boundary diffusion of Ti in fcc Cu along the Σ11 (113)[1-10] symmetric tilt boundary
functional: PBEsol
remark: the same calculation in r2SCAN missed its lab check
diffusion barrier of the Ti_CuV_Cu pair along [1-10]: 0.71 eV
diffusion barrier of the Ti_CuV_Cu pair along [33-2]: 1.07 eV